Calculations on VW8Mo4 (10-11) [R-3m, No. 166] (d_slab = 7.6 Å) with GAM (remark: doubtful: it includes the strain energy of another functional's geometry) yield a surface energy of 4.5 J/m².
Calculations on the (001) surface of HfPo [Fm-3m] (5.9 Å film) with PET-MAD-S 1.6 (machine-learned potential) yield a surface energy of -0.5 J/m².
With HSE06, we obtain for TlHBr2 (100) [I4/mcm, No. 140] (d_slab = 11.0 Å) (remark: doubtful: the reference from which the result counts may be unsound) a surface energy of 0.1 J/m².
Calculations on CuBiO3 (100) [Pnma, No. 62] (d_slab = 9.9 Å) with vdW-DF-cx (remark: doubtful: it includes the strain energy of another functional's geometry) yield a surface energy of 0.8 J/m².
Calculations on Y3Ru2Ge4 (010) [C2/m, No. 12] (d_slab = 4.3 Å) with N12 (remark: doubtful: it includes the strain energy of another functional's geometry) yield a surface energy of 1.6 J/m².
Calculations on GeHfO3 (11-20) [R3m, No. 160] (d_slab = 11.5 Å) with SevenNet-0 (machine-learned potential) yield a surface energy of 0.5 J/m².
With r2SCAN+rVV10+SOC, we obtain for TaNbIn (100) [I4mm, No. 107] (d_slab = 3.5 Å) (remark: doubtful: it includes the strain energy of another functional's geometry) a surface energy of 2.4 J/m².
Calculations on the (101) surface of CoNi5 [P4/mmm] (7.1 Å film) with CHGNet 0.3.0 (machine-learned potential) yield a surface energy of 2.0 J/m².
Calculations on the (100) surface of LaCoAl [Pbcm] (5.6 Å film) with GGA-PBEsol yield a surface energy of 0.8 J/m².
Calculations on the (100) surface of ZrPt7Ge2 [I4/mmm] (8.0 Å film) with rev-vdW-DF2 (remark: doubtful: it includes the strain energy of another functional's geometry) yield a surface energy of 1.9 J/m².
Calculations on Fe5Co6Si (001) [Immm, No. 71] (d_slab = 11.8 Å) with HSE12s (remark: doubtful: it includes the strain energy of another functional's geometry) yield a surface energy of 2.7 J/m².
Calculations on B2PSb (11-20) [R3m, No. 160] (d_slab = 6.9 Å) with HSE06 (remark: doubtful: it includes the strain energy of another functional's geometry) yield a surface energy of 1.2 J/m².